Computed values

Q: What does PET-OMat-S (machine-learned potential) give for C substituting for P in CuPS in Pnma (1 in 8)?
A: The substitutional energy is 2.2 eV.

Task: estimate the hybrid DFT (HSE06) result for SmCrO4 in I41/amd.
Answer: net spin moment 1.0 μB per atom

Task: estimate the hybrid DFT (HSE06) result for the (100) surface of Y2MnAsO8 in I-4m2 (3.5 Å slab).
Answer: surface energy σ 0.6 J m-2

Q: What does r²SCAN+D3(BJ)-ATM give for Te substituting for I in RbSr2O6I in R-3 (1 in 4) (remark: doubtful: it includes the strain energy of another functional's geometry)?
A: The substitutional energy is -1.0 eV.

Q: What does MS-B86bl give for the (10-11) surface of Ca4Pt3 in R-3m (8.3 Å film)?
A: The E_vac − EF is 2.3 eV.

Task: estimate the MS0 result for the (110) surface of BeZnS2 in I-42d (5.4 Å film) (remark: doubtful: it includes the strain energy of another functional's geometry).
Answer: surface energy σ 0.6 J m-2

Task: estimate the DFT (r2SCAN) result for the (100) surface of Ni4Cu3 in I4/mmm (4.9 Å film).
Answer: surface energy σ 2.2 J m-2

Task: estimate the rVV10 result for a sheet of CdBr2 in P63mc (2 layers).
Answer: valence band maximum below the vacuum level 7.3 eV

Q: What does mBEEF give for the (0001) surface of Ir3Al4 in R-3m (13.5 Å slab)?
A: The E_vac − EF is 4.7 eV.

Q: What does DFT (PBEsol) give for the (11-20) surface of Ni3GeSi in P-6m2 (11.4 Å slab)?
A: The theoretical Eg is 0.0 eV.

Q: What does DFT (PBEsol) give for ScMn2Al5 in I4/mmm?
A: The E_f is -0.3 eV per atom.

Task: estimate the DFT (PBEsol) result for the (0001) surface of Co3Si2 in P-3m1 (9.3 Å slab).
Answer: DOS near EF (about ±0.2 eV) 0.787 states/eV per atom

Task: estimate the optB88-vdW result for the (11-20) surface of Pt2NiCu5 in R3m (3.9 Å slab).
Answer: theoretical Eg 0.0 eV

Q: What does AM05 give for Fe6PtNi2 in C2/m?
A: The theoretical Eg is 0.0 eV.

Task: estimate the r²SCAN+SOC result for SrCuGa2Al in I-4m2.
Answer: DOS near EF (about ±0.2 eV) 0.331 states/eV per atom

Task: estimate the DFT (r2SCAN) result for a neutral Pd-on-Sb antisite defect (Pd(Sb)) in PdCu4Sb in F-43m (24 atoms/cell).
Answer: DOS near EF (about ±0.4 eV) 0.394 states/eV per atom